Calculated properties

formula  space group  case  functional  remark  result
Y5Si3  P63/mcm  Ga substituting for Si, 1 in 12  r²SCAN  -  ΔE_sub 0.48 eV
monoclinic Hf3ZrS7Se  Pm, #6  -  r2SCAN+D3(BJ)  -  computed maximum gap around the Fermi energy 1.132 eV; computed highest occupied to lowest unoccupied eigenvalue gap 1.132 eV
orthorhombic Ti5Te  Cmmm, #65  (100) facet, film thickness 8.1 Å  WC  -  density of states within about 0.2 eV of the Fermi energy 1.583 states/eV per atom
monoclinic MnBiS2Br  C2/m, #12  neutral missing Mn atom (VMn) (next to 4 Br and 2 S), relative to the pure elements, supercell of 30 atoms  HSE06  not the ground state; doubtful: it includes the strain energy of another functional's geometry  defect formation enthalpy ΔHf 4.54 eV
Ba2SrV2O8  R-3m  -  HSE06  -  formation energy -3.00 eV per atom
rhombohedral Zn2CrAl3O8  R-3m, #166  Pb at the Cr position (PbCr), on 1 of 4 sublattice sites  r²SCAN  -  highest spin magnetic moment among all atomic sites 2.565 Bohr magnetons
cubic MgZrZn2  Fm-3m, #225  (110) facet, film thickness 6.9 Å  AM05  doubtful: it includes the strain energy of another functional's geometry  surface energy per unit area 1.60 J/m2
hexagonal YRu6P4  P-6m2, #187  -  MS2  doubtful: the average over energy may be far from the value at the Fermi level itself, and can even change the other way  density of states within about 0.4 eV of the Fermi energy 0.424 states/eV per atom
hexagonal LaYNi4Sn2  P-6m2, #187  -  PBEsol  without LO-TO splitting  top zone-centre optical mode 217 1/cm
trigonal Pt2Ag  P3, #143  neutral Pt on the Ag site (PtAg) (next to 3 Ag and 9 Pt), 36-atom supercell  r²SCAN  -  density of states within about 0.4 eV of the Fermi energy 0.843 states/eV per atom
tetragonal Y2Pt3AlGe4  P-4m2, #115  -  AM05  -  density of states within about 0.4 eV of the Fermi energy 0.285 states/eV per atom
ZrMo4  I4/m  (100) surface, 14.3 Å film  PBEsol  -  WF 4.33 eV